1. single Cu atom adsorbed at a close-packed step of V(110): transition-state theory on RPBE with PBEsol's prefactor (remark: the same calculation in r2SCAN+rVV10 missed its lab check on barriers; the program warned about an electronic state) Γ_hop per path for step descent at 25 °C 16 s⁻¹, Γ_hop per path for step descent at 100 °C 2700 s⁻¹, Γ_hop per path for step descent at 250 °C 960000 s⁻¹, Γ_hop per path for step descent at 400 °C 2.5e+07 s⁻¹